DFT (r2SCAN) run on tetragonal Pt9MnTi2 (P4/mmm) finished: mean Ti Bader volume = 8.7 Å³, mean Mn Bader volume = 9.8 Å³, mean Pt Bader volume = 17.0 Å³